formula	system	theory	remark	result
Si(100)-(2×1)-H with singly H-terminated dimer atoms	reaction Si-H* + HfCp(NMe2)3 → Si-NMe2* + HfH(C5H5)(NMe2)2 (ligand's swap with surface hydrogen), surface cell area 1.18 nm²	r2SCAN+rVV10	not checked against measurements	precursor-state adsorption energy before reaction (negative = bound) -0.66 eV; overall reaction energy, from separated reactants to separated products 0.35 eV; energy change from separated reactants to products still adsorbed on the surface -0.25 eV; desorption energy of the gaseous product 0.60 eV
α-cristobalite SiO<sub>2</sub>(101) terminated by 4.9 non-geminal single silanol groups per nm²	reaction O-Hf(NEtMe)3* + AcOH → O-Hf(NEtMe)2(OAc)* + HNEtMe (co-reactant's ligand exchange; following O-H* + Hf(NEtMe)4 → O-Hf(NEtMe)3* + HNEtMe; the grafted Hf is bonded to one O and one OH of the surface), surface cell area 1.63 nm²	RPBE//r2SCAN+rVV10	not checked against measurements	precursor-state adsorption energy before reaction (negative = bound) -0.21 eV; reaction energy ΔE, separated reactants → separated products, at the most favorable site found -1.38 eV